Calculated properties

Compound; Space group; System; Functional; Result; measured
Na₄CuSc₂In₃ZrS₁₂; P2/m, No. 10; (001) surface; r2SCAN+rVV10; surface energy γ 0.14 J m-2; -
niobium tungsten rhenium nitride (Nb₂W₃Re₃N₁₂); P6̄2m, No. 189; rich: N; PBEsol; "E_surf for the lowest-energy termination of the most easily formed face in the N-rich limit 1.08 J m-2; Φ (lowest-energy face, lowest-energy termination, N-rich limit) 7.41 eV"; -
lanthanum aluminum titanium oxide (La₅Al₃Ti₃O₁₈); P3, No. 143; (112̄0) surface; r2SCAN; surface energy γ 1.42 J m-2; -
Mg3B4; Immm; -; r2SCAN; net spin moment 0.00 Bohr magnetons per atom; -
sodium magnesium oxide (Na₂MgO₂); Ibam, No. 72; -; GW (G0W0@r2SCAN); calculated E_gap 5.39 eV; -
sodium silver arsenide (Na₃Ag₃As₂); R3̄m, No. 166; -; HSE06; "calculated smallest valence-to-conduction band separation at the same k-point 1.05 eV; calculated band gap with SOC 0.72 eV; mass density 4.73 g/cm³; energy above the lowest-energy combination of other phases 5 meV per atom"; -
scheelite-type hafnium silicate; -; -; HSEsol; calculated E_gap 6.74 eV; HfSiO4 (amorphous): band gap = 6.0 eV
Mg₆B₁₄O₂₆(SO₄); R3, No. 146; -; r2SCAN; enthalpy of formation -2.62 eV per atom; -